First-principles data

Ru in P6₃/mmc, cleavage fracture on a (0001) plane decorated with Rh_Ru substitutional defects, Rh areal density 3.95 nm⁻², i.e. 1 per 4 in-plane primitive cells, uncharged cell, interlayer spacing 2.13 Å at the cut
functional: r2SCAN+rVV10 on r2SCAN geometries
remark: not checked against measurements
relaxed work of separation W_sep (both surfaces combined): 6.32 J/m2